At the rev-vdW-DF2 level, the reaction CH3NC* → CH2NC* + H* on Ir(111) (remark: this method missed its lab check) shows an activation energy from the adsorbed reactant of 0.76 eV.

At the r2SCAN+rVV10//rev-vdW-DF2 level, CH3CHCHC(CH3)O(a) → CH3CCHC(CH3)O(a) + H(a) on IrAl(110)-Al/Ir (remark: the same calculation in rev-vdW-DF2 missed its lab check) shows an activation energy from the adsorbed reactant of 0.78 eV and a transition-state energy relative to the gas-phase reactant of -1.38 eV.